| Compound | Symmetry | System | Theory | Remark | Substitutional energy [eV] |
|---|---|---|---|---|---|
| FeAuZn | P4/nmm | Al substituting for Fe, 1 in 8 | r2SCAN | - | -0.56 |
| WGeSi | #99 | substitutional Ga on the Si site (Ga<sub>Si</sub>) (next to 1 Ge, 4 Si and 5 W), sublattice concentration 1/16 | r2SCAN+D3(BJ)-ATM | - | 0.48 |
| Fe<sub>3</sub>CoPt<sub>2</sub>Ni<sub>2</sub> | #47 | substitutional Al on the Fe site (Al<sub>Fe</sub>) (next to 4 Fe, 4 Ni and 4 Pt), sublattice concentration 1/12 | r2SCAN | - | -1.24 |
| LiTlPb<sub>2</sub>O<sub>6</sub> | #146 | substitutional In on the Pb site (In<sub>Pb</sub>) (site 2 of 2), sublattice concentration 1/8 | HSE06 | doubtful: it includes the strain energy of another functional's geometry | 0.12 |
| rhombohedral BiFeO<sub>3</sub> | - | substitutional Mn on the Bi site (Mn<sub>Bi</sub>), sublattice concentration 1/6 | r2SCAN+rVV10 | - | -0.47 |
| α′-Ag<sub>3</sub>In | #221 | substitutional Pd on the In site (Pd<sub>In</sub>), sublattice concentration 1/8 | r2SCAN | doubtful | -0.31 |
| Cu2Sb-type MnAlGe | P4/nmm | Co substituting for Al, 1 in 8 | r2SCAN | - | 0.57 |
| Hf<sub>2</sub>TlC MAX phase | - | substitutional N on the C site (N<sub>C</sub>), sublattice concentration 1/8 | HSE06 | doubtful: it includes the strain energy of another functional's geometry | -1.38 |
| MoCr<sub>4</sub>Pt | #216 | substitutional W on the Cr site (W<sub>Cr</sub>), sublattice concentration 1/16 | r2SCAN | - | 0.36 |
| TiO<sub>2</sub>-II | - | substitutional Ce on the Ti site (Ce<sub>Ti</sub>), sublattice concentration 1/8 | PBEsol | - | 0.04 |
| 2H-WTe<sub>2</sub> | - | substitutional Sb on the Te site (Sb<sub>Te</sub>), sublattice concentration 1/16 | PET-OMat-S (machine-learned potential) | doubtful: it includes the strain energy of another functional's geometry | 1.06 |
| TiS<sub>2</sub> | #141 | substitutional Pd on the Ti site (Pd<sub>Ti</sub>), sublattice concentration 1/8 | HSE06 | doubtful: it includes the strain energy of another functional's geometry | 4.04 |
| CrN | I4/mmm | Cd substituting for Cr, 1 in 16 | PBEsol | - | 4.07 |
| HfZr<sub>3</sub>Se<sub>6</sub>Te<sub>2</sub> | #156 | substitutional P on the Se site (P<sub>Se</sub>) (site 2 of 6), sublattice concentration 1/18 | PET-MAD-S 1.6 (machine-learned potential) | doubtful: it includes the strain energy of another functional's geometry | 1.54 |
| stannite-type Cu<sub>2</sub>CdSnSe<sub>4</sub> | - | substitutional Ni on the Sn site (Ni<sub>Sn</sub>), sublattice concentration 1/4 | r2SCAN | - | 1.06 |
| Ca<sub>2</sub>Mg<sub>3</sub>Y | #123 | substitutional In on the Mg site (In<sub>Mg</sub>) (14-fold site), sublattice concentration 1/12 | GAM | - | -0.62 |
| MgNiP | P63/mmc | S substituting for P, 1 in 8 | TPSS | doubtful: it includes the strain energy of another functional's geometry | -0.34 |
| TaVFe<sub>4</sub> | #216 | substitutional Mn on the Fe site (Mn<sub>Fe</sub>), sublattice concentration 1/16 | PET-OMat-S (machine-learned potential) | - | -0.04 |
| CuZnF<sub>5</sub> | #15 | substitutional O on the F site (O<sub>F</sub>) (site 1 of 3), sublattice concentration 1/20 | vdW-DF2 | not the ground state; doubtful: it includes the strain energy of another functional's geometry | 2.53 |
| TaWS<sub>3</sub>Se | #1 | substitutional Cl on the Se site (Cl<sub>Se</sub>) (next to 2 Ta and 1 W), sublattice concentration 1/4 | HSE06+D3(BJ) | doubtful: it includes the strain energy of another functional's geometry | -0.91 |
| BaSrGe<sub>2</sub> | #26 | substitutional La on the Ba site (La<sub>Ba</sub>), sublattice concentration 1/8 | r2SCAN | - | -0.22 |
| Y2Sc3AlN6 | C2 | Mg substituting for Sc (site 2 of 3), 1 in 12 | PBEsol | - | 3.23 |
| MnFeBr<sub>4</sub> | #166 | substitutional Se on the Br site (Se<sub>Br</sub>) (next to 3 Mn), sublattice concentration 1/16 | LDA | doubtful: it includes the strain energy of another functional's geometry | 1.42 |
| Ag<sub>3</sub>CuIn<sub>4</sub>Te<sub>8</sub> | #81 | substitutional Sb on the Te site (Sb<sub>Te</sub>) (next to 1 Ag, 1 Cu and 2 In), sublattice concentration 1/16 | HSE06 | - | 1.41 |
| γ-TiAl | - | substitutional Cr on the Ti site (Cr<sub>Ti</sub>), sublattice concentration 1/16 | r2SCAN | - | 1.31 |
| SbTeSe | C2/m | Ge substituting for Sb, 1 in 12 | MACE-MPA-0 (machine-learned potential) | - | 0.31 |
| lithium niobite (LiNbO<sub>2</sub>) | - | substitutional Re on the Li site (Re<sub>Li</sub>), sublattice concentration 1/8 | WC | doubtful: it includes the strain energy of another functional's geometry | 9.07 |
| CaCl<sub>2</sub> | #136 | substitutional Y on the Ca site (Y<sub>Ca</sub>), sublattice concentration 1/8 | r2SCAN | - | 1.96 |
| Cu4O3 | I41/amd | Cl substituting for O (site 1 of 2), 1 in 12 | rev-vdW-DF2 | doubtful: it includes the strain energy of another functional's geometry | 2.17 |
| SrMg<sub>6</sub>Ga<sub>2</sub> | #123 | substitutional In on the Mg site (In<sub>Mg</sub>) (site 1 of 3), sublattice concentration 1/24 | PBEsol+D3(BJ) | doubtful: it includes the strain energy of another functional's geometry | -0.52 |
| In<sub>2</sub>GaBSb<sub>4</sub> | #25 | substitutional Pb on the In site (Pb<sub>In</sub>), sublattice concentration 1/8 | r2SCAN+SOC | doubtful: it includes the strain energy of another functional's geometry | 1.16 |
| ScHf<sub>2</sub>Rh<sub>4</sub>Zn | #166 | substitutional Hg on the Zn site (Hg<sub>Zn</sub>), sublattice concentration 1/4 | HSE06 | - | 0.84 |